Compound & Space group & Method & Result \\
\hline
In2 Na3 O6 Y1 & C2/m, No. 12 & r2SCAN shifted to the HSE06 gap & long-wavelength limit of the optical refractive index n$_∞$ 1.84; electronic dielectric constant 3.39; index of refraction n for 589 nm light 1.88; long-wavelength birefringence 0.073; optical anisotropy Δn (589 nm) 0.080; Abbe coefficient 32 \\
C$_{12}$H$_9$ClFNO$_3$ & P$\bar{1}$, No. 2 & r2SCAN+rVV10 & C$_{45}$ 1.8 GPa; C$_{46}$ 0.1 GPa; C$_{56}$ -0.3 GPa \\
Sr2InVO6 & Fm-3m & r2SCAN & K$_0$ 167 GPa \\
Ag1 Al2 Sc1 & Pnma, No. 62 & r2SCAN & Fermi-level DOS projected onto Sc 3d orbitals (per eV per Sc atom) 0.29; Fermi-level DOS projected onto Ag 4d orbitals (per eV per Ag atom) 0.013; Fermi-level DOS projected onto Al 3p orbitals (per eV per Al atom) 0.067 \\